compound & space group & system & method & remark & result \\
\hline
surface reaction CH$_2$N_ads → CH$_2$_ads + N_ads on IrAl(110), Al/Ir termination & - & - & RPBE//rev-vdW-DF2 & - & forward activation barrier from the adsorbed reactant 2.10 eV \\
•C≡Si3 defect near the interface of SiO$_2$ on polar-face 4H-SiC in model 4 & - & 0.8 Å into the 4H-SiC from interface 2, the C face, (000-1), of 4H-SiC against SiO2, total charge 0, reaction: C• + H2 → C-H + H & LC-ωPBE & one path at one site in one model; the products have a lower arrangement; the same calculation in HSE06 missed its lab check & final-state energy, E$_{FS}$, with the bare neutral dangling bond and H$_2$ in the gas phase as the energy zero 0.50 eV \\
sublimation 1/2 Al2(C2H6NO)2(Et)4(s) → AlC6H16NO(g) (C2H6NO has SMILES NCC[O-]) & - & molecular crystal in the P21/c structure, primitive cell of 2 formula units & rev-vdW-DF2 & this method missed its lab check on differences between like compounds & ΔE$_{ZPE}$ (gas minus crystal) -6.0 kJ mol⁻¹ \\
amorphous multicomponent oxide with In, Ga and Zn cations in a mole ratio of 4:2:3 & - & Zn atom (bonded to 4 O; 3.21 Å from the defect) at an O vacancy holding one H (charge +1; as H on metal; the missing O was bonded to 3 In and 1 Zn; nearest metals In at 1.9 Å, Zn at 2.0 Å, In at 2.5 Å, In at 3.1 Å and Zn at 3.5 Å) & r²SCAN & such values missed their lab check; a learned potential made the glass & C_Q(⁶⁷Zn) 14.4 MHz; asymmetry parameter η of the electric field gradient tensor 0.55 \\
gas-phase reaction MoO2Br2 + C6H5OH → MoO2(OC6H5)Br + HBr & - & second reactant: a molecular model of a phenolic hydroxyl; surface modeled: an oxidised carbon mask, or a resist & PBE0-D3(BJ)//ωB97X-D3(BJ) & not checked against measurements & Δ$_r$H(298 K) 19.7 kJ mol⁻¹ \\
gas-phase dissociation MgCl(OiPr) → Mg(OiPr) + Cl & - & - & PBE0-D3(BJ)//ωB97X-D3(BJ) & not checked against measurements & D_0 4.64 eV \\
Al[MeC(NiPr)2](C$_2$H$_5$) adsorbed on AlCo-terminated CoAl(110) & - & iPr-amd: N,N'-diisopropylacetamidinate & optB88-vdW//rev-vdW-DF2 & the same calculation in rev-vdW-DF2 missed its lab check & E$_f$ (vs. Al(s), CH$_4$(g), NH$_3$(g), H$_2$(g)) 4.64 eV \\
wurtzite GaN with Lu on 8.33% of the cation sites & - & (0001) film at -3% biaxial strain, one quasi-random Ga44Lu4N48 cell, single domain & GGA-PBEsol & not checked against measurements & stiffness tensor element c$_{11}$ 351 GPa; stiffness tensor element c$_{12}$ 165 GPa; stiffness tensor element c$_{13}$ 117 GPa; stiffness tensor element c$_{33}$ 388 GPa; stiffness tensor element c$_{44}$ 73 GPa \\
GaMe3 adsorbed on dried amorphous SiO2, with strained, exposed Si and 1.4 free OH per nm² & - & coverage 0.69 per nm², intact & r2SCAN+rVV10 & this method missed its lab check; one small patch, and a learned potential made the glass; the surface is metastable, as it has a lower form; at best metastable, as a reacted form is lower in r2SCAN+rVV10 & ΔE$_{ads}$ (negative means binding) -0.75 eV \\
pair of neutral Mn and Xe atoms in vacuum & - & lowest state identified, spin-unrestricted SCF & scalar-relativistic r2SCAN & - & number of spin-up minus spin-down electrons with the atoms 0.7 Å apart 1; number of spin-up minus spin-down electrons with the atoms 0.8 Å apart 1; number of spin-up minus spin-down electrons with the atoms 0.9 Å apart 1; number of spin-up minus spin-down electrons with the atoms 1 Å apart 1; number of spin-up minus spin-down electrons with the atoms 1.1 Å apart 1; number of spin-up minus spin-down electrons with the atoms 1.2 Å apart 3 \\
zinc-blende AsGa & F-43m & substitutional C impurity at the Ga site, 1×10²⁰ cm⁻³ of defects in the +1 charge state, neglecting phonon-carrier scattering & PBEsol (partly with r2SCAN force constants) + T-matrix and Boltzmann transport & the same calculation in r2SCAN missed its lab check on dopants that give free carriers; the defect's scattering is probably a little low & κ$_L$ (300 K, boundary MFP 20 nm) 4.92 W/(m·K); κ$_L$ (300 K, boundary MFP 100 nm) 9.74 W/(m·K); κ$_L$ (300 K, boundary MFP 1000 nm) 17.9 W/(m·K) \\
SiMe4 adsorbed on bare Rh(111) & - & non-dissociative adsorption, θ = 1.01 nm⁻² & rev-vdW-DF2 & the same calculation in r2SCAN+rVV10 missed its lab check & ΔE$_{ads}$ (negative means binding) -0.49 eV \\